Computed values

Within WC, tetragonal HfTiCN (space group P4/mmm) (+0.75% biaxial strain in the (001) plane) is found to have a volume of 11.0 Å³/atom.